compound; case; theory; remark; result
methylated amorphous SiO2 (a model of SiOCH), with 2.8 Si-CH3 and 1.4 OH per nm², carrying the product of O-H* + Ru(tmm)(CO)3 → O-Ru(CO)3(tmm·H)*; reaction Ru(CO)3(tmm·H)* + H2 → Ru(CO)2(tmm·H)(H2)* + CO, surface cell area 1.45 nm²; r2SCAN+rVV10; "not checked against measurements; a lower path may exist; one patch of a glass that a learned potential made; the precursor's own reaction is doubtful; the slab may have a lower form"; "activation barrier (from the adsorbed state) 1.59 eV; transition-state energy (relative to the separated reactants) 1.53 eV"
H-covered Si(001)-2×1; reaction GeCl2(g) + H* → GeHCl2* (insertion in a surface bond) at a surface Si atom, 2.36 nm² cell; rev-vdW-DF2//r2SCAN+rVV10; not checked against measurements; "activation barrier (from the adsorbed state) 1.19 eV; transition-state energy (relative to the separated reactants) 0.62 eV; reverse barrier 1.38 eV; overall barrier (largest rise from any state to a later one) 1.19 eV"